Compound & Space group & System & Method & Br–neighbour distance averaged over the 3 closest atoms [Å] \\
\hline
Cu$_{2}$AgI$_{2}$Br$_{2}$ & Cmm2 & periodic 1/1 multilayer & r2SCAN & 2.517 \\